DFT results

formula	symmetry	method	density of electronic states g(E) within roughly 0.2 eV on either side of the Fermi level [states/eV per atom]
SrYIr4	F-43m	rVV10	0.961